Simulation summary

crystal, system, functional, remark, partial charge on the product's rhodium atom (Hirshfeld scheme) [e]
oxidative addition reaction Rh(CH2CHCH2)(CO) + CH3CH2I → Rh(CH2CHCH2)(C2H5)I(CO) in the gas phase, -, ωB97X-D3(BJ), -, 0.34
formation of RhH(SiHCl2)(acac)(cod) from Rh(acac)(cod) and SiH2Cl2 by gas-phase oxidative addition, "acac: acetylacetonate, cod: 1,5-cyclooctadiene", ωB97X-D3(BJ), -, 0.31
formation of RhH(SiHCl2)(acac) from Rh(acac) and SiH2Cl2 via gas-phase oxidative addition, acac: acetylacetonate, ωB97X-D3(BJ), the bond is only partly broken in the product, 0.21